DFT results

formula  symmetry  system  method  remark  result
Cu4SnGeS2Te4  Pmn21  2 + 2 superlattice  r2SCAN meta-GGA  -  ΔH<sub>f</sub> -0.21 eV/atom
TaTi  P-3m1, #164  2 + 2 superlattice  vdW-DF-C09  -  DOS near E<sub>F</sub> (about ±0.4 eV) 1.338 states/eV per atom
Cs<sub>2</sub>GeI<sub>6</sub>Sn  R3m, #160  2 + 2 superlattice  LAK  doubtful: it includes the strain energy of another functional's geometry  ΔH<sub>f</sub> -1.10 eV/atom
S<sub>3</sub>Sr  Aea2, #41  -  DFT (PBEsol)  -  ΔH<sub>f</sub> -1.08 eV/atom